DFT results

TiHfAs2Te2 (Imm2, no. 44); r2SCAN meta-GGA; ε1 at 633 nm: 7.0; imaginary relative permittivity (2nk) at 633 nm: 18
AgAsO3 (C2/c); r2SCAN shifted to the HSE06 gap; refractive index at 12° from [001] at a wavelength of 589 nm: 1.90; b-axis refractive index at 589 nm: 2.00; refractive index for 589 nm light polarised at an angle of 23° to the a-axis: 2.02
Y2RuGa3 intermetallic (P6_3/mmc, no. 194), 99Ru nuclear gamma resonance (NGR) spectrum; r2SCAN meta-GGA; ruthenium isomer shift referenced to metallic ruthenium: -0.36 mm/s; electric quadrupole interaction parameter eQV_zz for ruthenium: 0.22 mm/s; EFG Vzz (Ru): 2.82 ×10²¹ V/m²; Ru-site field-gradient asymmetry parameter: 0.00
C13H10Cl2N2PtS (P-1, no. 2); r2SCAN+rVV10; formation enthalpy: -0.01 eV per atom
Sc4PbC2Bi (P-6m2, no. 187); r2SCAN meta-GGA; centroid of the occupied C 2p PDOS (EF = 0): -2.32 eV; 6s-projected electron count per Bi site in the occupied bands: 1.8; centroid of the occupied Bi 6s PDOS (EF = 0): -11.45 eV; 6p-projected electron count per Bi site in the occupied bands: 3.6; centroid of the occupied Bi 6p PDOS (EF = 0): -3.22 eV
MgNiCu intermetallic (Imma, no. 74); r2SCAN meta-GGA; formation enthalpy: -0.13 eV per atom
MgCo4Ga5 intermetallic (P4/mmm, no. 123); r2SCAN meta-GGA; 3d-projected electron count per Co site in the occupied bands: 8.0; centroid of the occupied Co 3d PDOS (EF = 0): -1.77 eV; 4s-projected electron count per Ga site in the occupied bands: 1.1; centroid of the occupied Ga 4s PDOS (EF = 0): -7.39 eV; 4p-projected electron count per Ga site in the occupied bands: 2.4; centroid of the occupied Ga 4p PDOS (EF = 0): -4.31 eV
strontium bismuth niobium oxide Sr2BiNbO6 (P4mm, no. 99); r2SCAN meta-GGA; 6s-projected electron count per Bi site in the occupied bands: 1.7; occupied Bi 6s band center relative to the valence band maximum: -8.60 eV; 6p-projected electron count per Bi site in the occupied bands: 1.3; occupied Bi 6p band center relative to the valence band maximum: -4.99 eV; 4d-projected electron count per Nb site in the occupied bands: 2.6; occupied Nb 4d band center relative to the valence band maximum: -5.19 eV
nickel palladium telluride NiPdTe2 (P-1, no. 2); r2SCAN meta-GGA; density of electronic states at εF: 0.47 per eV per atom
calcium cobalt silicide Ca2Co5Si4 (Fmmm, no. 69); r2SCAN meta-GGA; ρλ along the worst axis: 80.3 ×10⁻¹⁶ Ω m²
yttrium iron oxide Y3Fe5O12 (Ia-3d, no. 230); r2SCAN+U; elastic tensor component C11: 269 GPa; elastic tensor component C12: 113 GPa; elastic tensor component C44: 75.6 GPa [observed: C11 = 269 GPa (garnet, single crystal, 300 K), C12 = 107.7 GPa (garnet, single crystal, 300 K), C44 = 76.4 GPa (garnet, single crystal, 300 K)]
EuPdIn intermetallic (Pnma, no. 62); r2SCAN meta-GGA (remark: metallic, and in good metals electrons carry most of the heat); ratio of bulk modulus to shear modulus: 2.84; longitudinal speed of sound: 3.35 km/s; shear-wave speed cs: 1.64 km/s; vm: 1.84 km/s; Debye temp.: 191 K; κph,min: 0.45 W m-1 K-1